{"formula": "Ga-Zn-O in the amorphous phase (Ga:Zn at. ratio 1:1)", "case": "Zn atom (bonded to 4 O at 1.97 to 2.08 Å), quenched structure 7, no defects", "xc": "LAK on r2SCAN geometries", "remark": "such values missed their lab check; a learned potential made the glass", "quadrupole coupling C_Q of ⁶⁷Zn [MHz]": 26.2}
{"formula": "amorphous multicomponent oxide with In, Ga and Zn cations in a mole ratio of 2:1:3", "case": "Zn atom (bonded to 4 O at 1.92 to 2.09 Å), quenched structure 7, no defects", "xc": "r2SCAN with semicore states", "remark": "such values missed their lab check; a learned potential made the glass", "quadrupole coupling C_Q of ⁶⁷Zn [MHz]": 39.4}
{"formula": "Ga-Zn-O in the amorphous phase (Ga:Zn at. ratio 1:2)", "case": "Zn atom (bonded to 4 O; 3.97 Å from the defect) at an O vacancy holding one H (charge +1; as H on metal; the missing O was bonded to 2 Ga and 1 Zn; nearest metals Zn at 1.9 Å, Ga at 2.0 Å, Ga at 2.4 Å, Zn at 3.2 Å and Ga at 3.3 Å)", "xc": "HSE06 on r2SCAN geometries", "remark": "such values missed their lab check; a learned potential made the glass", "quadrupole coupling C_Q of ⁶⁷Zn [MHz]": 18.9}
{"formula": "amorphous multicomponent oxide with In, Ga and Zn cations in a mole ratio of 1:1:4", "case": "Zn atom (bonded to 3 O and 1 H; to 4 O without the defect; 1.67 Å from the defect) at an O vacancy holding two H (charge 0; as two H on metals; the missing O was bonded to 2 In and 2 Zn; nearest metals In at 2.0 Å, Zn at 2.1 Å, Zn at 2.2 Å, In at 2.9 Å and Ga at 3.1 Å)", "xc": "HSE06 on r2SCAN geometries", "remark": "such values missed their lab check; a learned potential made the glass", "quadrupole coupling C_Q of ⁶⁷Zn [MHz]": 28.8}
{"formula": "amorphous In-Zn oxide (In:Zn = 1:1)", "case": "Zn atom (bonded to 4 O; 3.48 Å from the defect) at an O vacancy (charge 0; the missing O was bonded to 1 In and 2 Zn; nearest metals Zn at 1.4 Å, Zn at 1.7 Å, In at 1.9 Å, Zn at 3.4 Å and Zn at 3.5 Å)", "xc": "LAK on r2SCAN geometries", "remark": "such values missed their lab check; a learned potential made the glass", "quadrupole coupling C_Q of ⁶⁷Zn [MHz]": 21.7}
{"formula": "amorphous In-Zn oxide (In:Zn = 1:3)", "case": "Zn atom (bonded to 4 O; 3.86 Å from the defect) at an O vacancy holding one H (charge -1; as H on metal; the missing O was bonded to 1 In and 3 Zn; nearest metals Zn at 1.9 Å, Zn at 2.0 Å, Zn at 2.1 Å, In at 2.2 Å and Zn at 3.1 Å)", "xc": "LAK on r2SCAN geometries", "remark": "such values missed their lab check; a learned potential made the glass; it may ionize in a larger cell; metals trap two of the electrons, and in HSE06 such forms are almost never as stable as charge +1", "quadrupole coupling C_Q of ⁶⁷Zn [MHz]": 20.4}
{"formula": "amorphous In-Ga-Zn oxide (In:Ga:Zn = 5:1:6)", "case": "Zn atom (bonded to 4 O at 1.90 to 1.98 Å), defect-free, quenched sample 6", "xc": "r2SCAN with semicore states", "remark": "such values missed their lab check; a learned potential made the glass", "quadrupole coupling C_Q of ⁶⁷Zn [MHz]": 18.3}
{"formula": "amorphous In-Ga-Zn oxide (In:Ga:Zn = 1:3:2)", "case": "Zn atom (bonded to 4 O and 1 H; to 4 O without the defect; 1.97 Å from the defect) at an O vacancy holding one H (charge +1; as H on metal; the missing O was bonded to 2 Ga and 1 Zn; nearest metals Ga at 1.8 Å, Zn at 2.0 Å, Ga at 2.8 Å, Zn at 3.3 Å and Ga at 3.5 Å)", "xc": "LAK on r2SCAN geometries", "remark": "such values missed their lab check; a learned potential made the glass; includes a lasting rearrangement of the glass; the sign means little, as η is near 1", "quadrupole coupling C_Q of ⁶⁷Zn [MHz]": -26.6}